First-principles data

O2 S2 Ta3 in Pm / DFT (PBE) / density: 8.959 g/cm³ / mean distance to the nearest neighbour: 2.253 Å / lattice constant a: 9.020 Å / lattice constant b: 3.120 Å / lattice constant c: 9.194 Å / β of the conventional cell: 113.7 °
yttrium hexaboride in Pm-3m, neutral C interstitial (C_i), 28 atoms per supercell / r2SCAN meta-GGA / largest shift of a host atom: 0.409 Å